Calculated properties

At the PBEsol on r2SCAN geometries level, gold in place of an hafnium atom in amorphous Hf41Si11N48 (mean of the per-site values) (remark: not checked against measurements; a learned potential made the glass; some hops end in hardly any well; sites were chosen for an easy hop of the host's atom) shows a migration barrier into a neighboring Hf vacancy of 0.59 eV.